Calculated properties

According to r2SCAN, the tetragonal TaPd₈ (1 1 0) surface (I4/mmm) has a surface energy σ of 1.59 J m-2.